Simulation summary

1. LaIr4In6 (space group I-42m): r²SCAN average interband contribution to Im(ε) in the 800–2500 nm range 36
2. Au8In2Al (space group Immm): r²SCAN average interband contribution to Im(ε) in the 800–2500 nm range 34
3. IrRh₂RuSe₈ (space group P2/m): r²SCAN average interband contribution to Im(ε) in the 800–2500 nm range 12
4. Nb₂S (space group C2/m): r²SCAN average interband contribution to Im(ε) in the 800–2500 nm range 45
5. rhodium vanadate (space group Cmmm): r²SCAN average interband contribution to Im(ε) in the 800–2500 nm range 9.8
6. Cr4AlSi (space group P4/mmm): r²SCAN average interband contribution to Im(ε) in the 800–2500 nm range 23
7. B₃CaMo (space group P2₁/m): r²SCAN average interband contribution to Im(ε) in the 800–2500 nm range 31
8. Zr6AuSb2 (space group P-62m): r²SCAN average interband contribution to Im(ε) in the 800–2500 nm range 33
9. Sc3AlC3 (space group Pmma): r²SCAN average interband contribution to Im(ε) in the 800–2500 nm range 22
10. In₉Sc₂Y (space group P4/mmm): r²SCAN average interband contribution to Im(ε) in the 800–2500 nm range 36
11. Ge₃Nb₂Ti₃ (space group P6₃/mcm): r²SCAN average interband contribution to Im(ε) in the 800–2500 nm range 36
12. BCuLa₂Pt₆ (space group R-3m): r²SCAN average interband contribution to Im(ε) in the 800–2500 nm range 31